Compound  Symmetry  Method  Result
Sc$_6$PSe$_5$  C2/m  r2SCAN  wavelength of the reflectance dip 490 nm; R at the reflectance dip 11 %
Cs2KAg2F7  I4/mmm  HSE06  theoretical E$_{gap}$ 0.00 eV